Hf1 Se4 Sn1 (#10) | PBE+D3(BJ) | calculated density 6.745 g/cc | mean nearest-neighbour distance 2.687 Å | unit-cell edge length a 6.022 Å | unit cell dimension b 3.759 Å | c-axis length 6.670 Å | conventional-cell β 91.64 °
ordered Ta₀.₂₅Nb₀.₇₅As₀.₅Sb₀.₅ (#25) | DFT (PBEsol) | calculated density 9.331 g/cc | mean nearest-neighbour distance 2.665 Å | unit-cell edge length a 3.548 Å | unit cell dimension b 3.554 Å | c-axis length 12.04 Å | mean distance between the antimony site and the 6 closest atoms 2.752 Å
CsCl-type MgAg | DFT (PBEsol) | calculated density 6.205 g/cc | mean nearest-neighbour distance 2.843 Å | unit-cell edge length a 3.283 Å | mean distance between the magnesium site and the 8 closest atoms 2.843 Å; vs lab value: density = 6.089 g/cm³ (beta', single crystal, 150 K), a = 3.287 Å (CsCl type (B2))
Al1 In1 O3 (#155) | DFT (PBE) | calculated density 5.777 g/cc | mean nearest-neighbour distance 1.991 Å | unit-cell edge length a 5.240 Å | c-axis length 13.76 Å | mean distance between the aluminum site and the 6 closest atoms 1.972 Å
Pb2TiTaO6 (P4/mmm) | DFT (PBEsol) | calculated density 9.667 g/cc | mean nearest-neighbour distance 2.134 Å | unit-cell edge length a 3.988 Å | c-axis length 7.983 Å | mean distance between the lead site and the 12 closest atoms 2.825 Å
Ca1 Ge1 H4 (#187) | DFT-LDA | calculated density 3.614 g/cc | mean nearest-neighbour distance 2.161 Å | unit-cell edge length a 3.621 Å | c-axis length 4.725 Å | mean distance between the germanium site and the 3 closest atoms 2.091 Å
HfZrSi2O8 (C2/m) | DFT (PBE) | calculated density 6.011 g/cc | mean nearest-neighbour distance 1.864 Å | unit-cell edge length a 9.178 Å | unit cell dimension b 5.956 Å | c-axis length 4.590 Å | conventional-cell β 91.74 °
SrAlS2F (P4/mmm) | DFT (PBEsol) | calculated density 3.760 g/cc | mean nearest-neighbour distance 2.332 Å | unit-cell edge length a 4.783 Å | c-axis length 3.816 Å | mean distance between the strontium site and the 22 closest atoms 3.487 Å